{"formula": "YAsTe", "sg": "#139", "xc": "r2SCAN+rVV10", "magnetic moment per atom [μB/atom]": 0.0}
{"formula": "Y2MgZnSn2", "sg": "#71", "xc": "r2SCAN meta-GGA", "magnetic moment per atom [μB/atom]": 0.0}
{"formula": "TlGeI2Cl", "sg": "Cmc21", "xc": "r2SCAN+rVV10", "magnetic moment per atom [μB/atom]": 0.0}
{"formula": "alpha-Li7VN4", "xc": "r2SCAN meta-GGA", "magnetic moment per atom [μB/atom]": 0.0}
{"formula": "Ca8SnO6", "sg": "#65", "xc": "r2SCAN meta-GGA", "magnetic moment per atom [μB/atom]": 0.0}
{"formula": "Ba3B2N4", "sg": "#52", "xc": "r2SCAN meta-GGA", "magnetic moment per atom [μB/atom]": 0.0}
{"formula": "Cu3Au-type TiIr3", "xc": "DFT (PBEsol)", "magnetic moment per atom [μB/atom]": 0.0}
{"formula": "Al3BC", "sg": "#194", "xc": "r2SCAN+rVV10", "magnetic moment per atom [μB/atom]": 0.0}
{"formula": "KTmS2", "sg": "#166", "xc": "r2SCAN meta-GGA", "remark": "4f moments left out", "magnetic moment per atom [μB/atom]": 0.0}
{"formula": "GdHf3H8", "sg": "#221", "xc": "r2SCAN meta-GGA", "remark": "the magnetic order is undecided", "magnetic moment per atom [μB/atom]": 0.6}
{"formula": "ZnAlAsSe", "sg": "#25", "xc": "r2SCAN meta-GGA", "magnetic moment per atom [μB/atom]": 0.0}
{"formula": "matlockite-type YOCl", "xc": "r2SCAN meta-GGA", "magnetic moment per atom [μB/atom]": 0.0}